First-principles data

[r²SCAN+SOC] Y4O (Pm-3m, no. 221): mean density of states in a window of roughly ±0.4 eV centred on EF = 1.159 states/eV per atom